1. RbNbS2 in R3m, gap: HSE06, wavelength: 589, thickness: 500: r2SCAN+rVV10 with independent particles and HSE06's gap, where absorption reaches 1 per μm (remark: by direct transitions alone, 0.40 eV above the indirect gap) E(α = 1 μm⁻¹) 1.54 eV
2. ScTeBr in Pmmn: DD-r2SCANH with spin-orbit coupling calculated E_gap 1.34 eV
3. BaRuBH in P4/nmm, compare: mixture: BEEF-vdW BEEF-vdW formation energy -0.353 eV/atom, standard deviation σ_BEEF of the formation energy E_f 0.113 eV/atom, ensemble spread of the energy of decomposition into competing phases 8 meV/atom, ensemble fraction with E < E(competing-phase mixture) 0.0 %
4. BeNH in Pmn21: r2SCAN+rVV10 enthalpy of formation -0.83 eV/atom
5. ZrOF2·3H2O in Cmcm: r2SCAN+rVV10 εs 9.7
6. lanthanum oxide bromide (LaOBr) in P4/nmm: optB86b-vdW net spin moment 0.00 μB/atom
7. LaAlGeH in P4/nmm: DFT-PBEsol volume per atom 17.3 A^3/atom
8. Cs2Ag2Cl in P4/mmm: DFT-r2SCAN lowest plasma energy ħω_p over all polarisations 0.93 eV, solar absorption efficiency of a flat surface 48 %, localized surface plasmon resonance quality factor −ε1/ε2 at 633 nm 0.47, power reflection coefficient at 633 nm 53 %, visible light transmission (VLT) at 10 nm film thickness 84 %
9. Tl2CaV2O7 in R-3m: a learned potential, on a structure that the potential relaxed and DFT didn't equilibrium volume V0 from ML force field relaxation only (no DFT relaxation) 18.78 A^3/atom, MLFF formation energy E_form of the MLFF-optimised structure without DFT re-optimisation -2.231 eV/atom, ΔE_MLIP vs. competing phases (MLIP-relaxed, not DFT-relaxed) 52 meV/atom
10. HfAu2Zn in Fm-3m: DFT-r2SCAN mass density 15.16 g/cm3, energy relative to competing phases 10 meV/atom, cohesion energy 4.13 eV/atom, density of states at the Fermi energy 0.38 per eV per atom
11. Sr2(BH4)I3 in Pm, wavelength: 1064: crystal optics for second-harmonic generation (r2SCAN's bands, shifted to HSE06's gap) birefringence Δn at 1064 nm 0.033, min. phase-matched λ2ω 573 nm
12. Cs4LuSc3O8 in P2_12_12_1: DFT-r2SCAN enthalpy of formation -2.90 eV/atom
13. CsYCdSe3 in Cmcm, gap: HSE06, wavelength: 589, thickness: 500: r2SCAN with spin-orbit coupling, by independent particles and with the shift to HSE06's gap, at 589 nm n(589 nm) with SOC (for ħω < direct Eg) 2.42, optical birefringence at λ = 589 nm (spin-orbit interaction included, provided ħω is below the direct bandgap) 0.168
14. SrLaTi2O6 in I-42m: DFT-r2SCAN volume per atom 12.0 A^3/atom
15. WSi2N4 in R3m: DFT-r2SCAN closest approach in energy of the next band to the lowest conduction band in the vicinity of the CBM 2.63 eV, smallest separation ΔE_min to the next band for near-edge hole states 2.58 eV, magnitude of the exchange splitting of the conduction band edge 0.00 eV, splitting between the spin-up and spin-down valence band maxima 0.00 eV
16. HoCuSnCl6 in P3: r2SCAN, of the electrons alone, at long wavelengths n 1.831, Δn 0.269